Simulation summary

Calculations on ZrCu2S3 (space group P21/m) with r2SCAN+D3(BJ)-ATM+SOC yield a conduction-band effective mass of 0.77 mₑ.
Calculations on the (010) surface of Y2Ba2O5 (space group C2/m) (slab thickness = 8.5 Å) with PBEsol yield an EA of 1.01 eV.